hexagonal TlGa2B3O9 (space group P-62c, no. 190) | r²SCAN+rVV10, averaged at 300 K | direction-averaged hole mass 3.87 mₑ